Formula	Symmetry	Theory	Other spins edge below the valence band top [eV]	Other spins edge above the conduction band bottom [eV]
Ac2CeRb3Te6	C2/m	r2SCAN+rVV10	0.79	0.27
GeKO5Pu	C2/c	r2SCAN+U	0.67	0.82
Cl6CsCuPu	C2	r2SCAN+U+rVV10	0.08	1.12
Br9K4Pu2	P-3c1	r2SCAN+U	3.40	1.60
F6Fr2KMn	I4/mmm	r2SCAN+U	1.89	2.08
MgFeV(P2O7)2	P1	r2SCAN+U	1.65	1.89
CrF7Fr3	Pbam	r2SCAN+U	0.00	1.48
BaF6Mn2	P-31m	r2SCAN+U	3.44	0.63
Cs2NiO12Pu3	P-1	r2SCAN+U	0.34	0.37
Na3Np2S6Y	C2/m	r2SCAN	2.15	0.41
EuKO12P4	P21/c	r2SCAN	0.19	3.79
ErMnO3	P63cm	r2SCAN+U	0.48	0.61
AlCr5S8	F-43m	r2SCAN	1.48	0.14
CrLa2S6V	P21/c	r2SCAN	0.44	0.64
V3(PO4)4	C2/c	r2SCAN+U+rVV10	0.85	0.81
Br4Cl2In2U	C2/m	r2SCAN+U	0.33	0.93
Bi2O24P6V3	P1	r2SCAN+U	1.26	0.88
Cl6Li2MnTl	P-1	r2SCAN+U+rVV10	0.62	2.69
AsCoF6Rb	P1	r2SCAN+U	0.73	0.79
BaCuO6Se2	Pmn21	r2SCAN+U	0.28	2.25
Ac2Cs3NpTe6	C2/m	r2SCAN+rVV10	0.70	0.12
monoclinic CoLa2MnO6	-	r2SCAN+U	0.10	0.86
KMnO5Pa	C2/c	r2SCAN+U	1.41	1.54
C12H8FeMoN2O4	P21/m	r2SCAN+rVV10	1.40	0.18